Crystal, Symmetry, Theory, Remark, Relative energy vs. the P213 polymorph [meV/atom]
α-cristobalite SiO₂, -, LDA, -, -19.59
CoSi, Fm3̄m, SCAN, doubtful: it includes the strain energy of another functional's geometry, 813.8